Computed values

| Formula | Symmetry | System | Functional | Remark | Result | experimental value |
|---|---|---|---|---|---|---|
| VOF3 | Cmc21 | sheet, 2 layers | HSE06+D3 | - | computed E_gap 5.35 eV | - |
| monoclinic Sr₃Ag₁₁ | C2/m | - | DFT-r2SCAN | - | DOS within ~0.4 eV of EF 0.320 states/eV per atom | - |
| monoclinic KNbO₃ | Pm | substitutional La on the Nb site (LaNb), substitution level 1/6 | MACE-MPA-0 (machine-learned potential) | - | substitutional energy 1.98 eV | - |
| Mg5Ga2 | C2/c | Zn substituting for Ga, 1 in 8 | DFT-HSE06 | - | DOS within ~0.4 eV of EF 0.296 states/eV per atom | - |
| tetragonal HfFePdAl | I-4m2 | substitutional Cd on the Al site (CdAl), substitution level 1/8 | PBEsol+DMFT | - | max. long-lived d moment (PM state) 0.837 μB; max. d-shell μ_inst 1.826 μB | - |
| monoclinic Ag₂In₅Sn | Cm | - | DFT-r2SCAN | - | DOS within ~0.2 eV of EF 0.359 states/eV per atom | - |
| tetragonal NbPd₆Zn | P4/mmm | neutral Zn monovacancy (VZn), pure-element reservoirs, 32-atom supercell | MS1 | doubtful: it includes the strain energy of another functional's geometry | formation energy E_f 2.73 eV | - |
| orthorhombic ordered Sc₀.₄In₀.₂Al₀.₄N | Imm2 | neutral In-on-Sc antisite (InSc) (site 2 of 2), pure-element reservoirs, 50-atom supercell | DFT-r2SCAN | - | formation energy E_f 4.95 eV | - |
| monoclinic Ag₂GeSeTe₂ | Cm | substitutional Pb on the Ge site (PbGe), substitution level 1/6 | DFT-r2SCAN | - | lattice parameter along the a axis 7.529 Å; lattice constant b 13.24 Å; c 7.190 Å; average distance from the dopant site to its 4 nearest neighbors 2.882 Å; volumetric strain based on volume per atom 1.528 % | - |
| hexagonal SrPd₃Au₂ | P6/mmm | neutral Au monovacancy (VAu), cell size N_atoms = 36 | DFT-HSE06 | - | DOS within ~0.4 eV of EF 0.345 states/eV per atom | - |
| Ta5Mo4Co | P4/mmm | (110) surface, 9.0 Å film | DFT-PBEsol | - | work function Φ 4.73 eV | - |
| tetragonal YCo₂SiP | I4mm | substitutional Ni on the Co site (NiCo), substitution level 1/10 | DFT-HSE06 | doubtful | substitutional energy -0.67 eV | - |
| Pb4Sn4Te5Se3 | Cm | - | r²SCAN+rVV10 | - | crystal density 7.237 g/cm³; ⟨dNN⟩ 2.876 Å; lattice parameter along the a axis 13.00 Å; lattice constant b 8.976 Å; c 9.042 Å; β (conventional cell) 108.7 ° | - |
| tetragonal Ca₂AgZn₄Ge₃ | P-4m2 | neutral Zn-on-Ca antisite (ZnCa), pure-element reservoirs, 30-atom supercell | DFT (LDA) | doubtful: it includes the strain energy of another functional's geometry | formation energy E_f 2.97 eV | - |
| LaYBC2 | I4mm | - | DFT-r2SCAN | - | E_f -0.52 eV/atom | - |
| monoclinic Co₄NiPtAl₆ | C2/m | - | DFT-PBEsol | - | volume 11.9 A^3/atom | - |
| tetragonal Lu₂NbVO₈ | I-4m2 | - | DFT-PBEsol | - | E_onset (α = 10 μm⁻¹) 3.758 eV; reflectance at 589 nm 15.99 %; 589 nm refractive index 2.333; optical constant k at λ = 589 nm 0.000; 193 nm refractive index 2.521; optical constant k at λ = 193 nm 1.143 | - |
| α-As₂Te₃ | - | substitutional Be on the Te site (BeTe) (site 2 of 3), substitution level 1/18 | AK13 | - | computed maximum bandgap in the neighbourhood of the Fermi energy 0.528 eV; computed gap between the highest occupied and lowest unoccupied levels 0.528 eV | undoped As2Te3 (C2/m): band gap 1.0 eV (298 K) |
| orthorhombic Ru₂PtAl₃ | Cmmm | neutral N at an interstitial site (Nᵢ), pure-element reservoirs, 24-atom supercell | vdW-DF2 | doubtful: it includes the strain energy of another functional's geometry | formation energy E_f 2.35 eV | - |
| orthorhombic Pt₃B | P222₁ | substitutional N on the B site (NB), substitution level 1/8 | DFT-PBEsol | - | DOS within ~0.4 eV of EF 0.476 states/eV per atom | - |
| Sr2MgIr4Ge3 | P-4m2 | neutral C interstitial, 30-atom cell | DFT-HSE06 | - | DOS within ~0.4 eV of EF 0.307 states/eV per atom | - |
| RuPdPtO6 | P312 | - | SCAN | - | net magnetization 0.22 μB/atom | - |
| (110) monoclinic PtPdTe₄ surface | C2/m | film thickness 7.9 Å | DFT-r2SCAN | - | DOS within ~0.2 eV of EF 0.367 states/eV per atom | - |
| YB2C2 | I4/mcm | - | DFT-PBEsol | - | lattice parameter along the a axis 5.325 Å; c 7.043 Å | - |
| (110) monoclinic Pb₂CdSeTe₂ surface | C2/m | film thickness 8.3 Å | TM | doubtful: it includes the strain energy of another functional's geometry | surface energy 0.30 J m⁻² | - |
| orthorhombic InGa₅P₄As₂ | C222 | substitutional Se on the As site (SeAs), substitution level 1/4 | PET-OMAD-S (machine-learned potential) | - | substitutional energy -0.31 eV | - |
| orthorhombic Co₂Pt₆Ni | Fmmm | - | BEEF-vdW | doubtful: it includes the strain energy of another functional's geometry | E_f -0.08 eV/atom | - |
| trigonal Sc₃Ir₂Ga₃ | P31m | substitutional Lu on the Sc site (LuSc), substitution level 1/9 | r²SCAN+SOC | - | DOS within ~0.4 eV of EF 0.581 states/eV per atom | - |
| 2H-BaNiO₃ | - | substitutional Mo on the Ni site (MoNi), doped with 12.5% molybdenum | DFT-HSE06 | - | computed maximum bandgap in the neighbourhood of the Fermi energy 2.464 eV; computed gap between the highest occupied and lowest unoccupied levels 2.464 eV; total spin magnetic moment of the cell 2 μB; max. atomic spin moment ms 0.831 μB | - |
| trigonal ordered Sn₀.₅Ge₀.₅Se₀.₅Te₀.₅ | P3m1 | neutral Ge-on-Te antisite (GeTe) (site 2 of 3), pure-element reservoirs, 48-atom supercell | TPSS | doubtful: it includes the strain energy of another functional's geometry | formation energy E_f 1.39 eV | - |
| rhombohedral Ti₃Mo₃Al₂ | R32 | - | r²SCAN+SOC | - | DOS within ~0.2 eV of EF 1.062 states/eV per atom | - |
| triclinic La₃InSn₃ | P-1 | neutral In monovacancy (VIn), pure-element reservoirs, 28-atom supercell | r²SCAN+SOC | doubtful: it includes the strain energy of another functional's geometry | formation energy E_f 1.02 eV | - |